We ran r2SCAN on the (001) surface of SrAg2TiS4 [I222] (ending in Ag over 2 S) and found that its shift of the outer Ag atoms toward the vacuum, relative to the slab midplane is -0.20 Å.
When the Mg$_{\mathrm{Cu}}$ defect in β-BaCu$_4$S$_3$ (8f site at (0, 0.5, 0.13), most favorable growth conditions for the defect) is calculated with r²SCAN with HSE06 band edges (remark: The perfect crystal gains by a distortion that a defect or a carrier set off in another calculation, so it is probably unstable at 0 K, and these numbers are for the undistorted form), the defect formation energy of the +1 charge state for E$_F$ at the valence band edge is 0.27 eV and the defect formation energy of the 0 charge state for E$_F$ at the valence band edge is 1.14 eV.
We ran r2SCAN on a random substitutional alloy of Ti(O$_{0.9375}$Se$_{0.0625}$)$_2$ [Pbca, no. 61] and found that its mixing energy is 98.3 meV/atom, its alloy interaction parameter is 2.516 eV per shared site, its mass density is 4.23 g/cc and its deviation from Vegard's law, (V − V$_{Vegard}$)/V$_{Vegard}$ is 1.7 %.
We ran r2SCAN on Pd$_{\mathrm{i}}$ diffusion in SiGe (ordered zinc-blende, net charge 0) and found that its migration energy barrier for 3D percolation is 0.32 eV.
We ran HSE06 on Cu$_{\mathrm{i}}$ diffusion in Sc$_2$O$_3$ [Ia$\bar{3}$, no. 206] (bixbyite, singly positive) and found that its migration energy (E$_m$) for three-dimensional transport is 0.22 eV.
When beta-Al$_2$TiO$_5$ [Cmcm, no. 63] is calculated with r2SCAN, the formation enthalpy is -3.29 eV per atom. Experiment gives it a formation enthalpy of -2625.5 kJ/mol, or -3.4014 eV/atom (298 K).
We ran r²SCAN+rVV10 with HSE06 band edges on the V$_{\mathrm{Se}}$ defect in W$_3$Te$_2$Se$_4$ [P$\bar{6}$m2, no. 187] (2g site at (0, 0, 0.25)) (remark: further charges may be stable) and found that its unpaired-electron count n$_{unp}$ at a net charge of 0 is 0.00, its unpaired-electron count n$_{unp}$ at a net charge of -1 is 1 and its unpaired-electron count n$_{unp}$ at a net charge of -2 is 0.00.
When the (10$\bar{1}$0) facet of Ag$_3$F$_4$ [P6$_3$/m, no. 176] (Ag-terminated, with AgF$_2$ beneath) is calculated with r2SCAN, the shift of the outer Ag atoms toward the vacuum, relative to the slab midplane is -0.38 Å.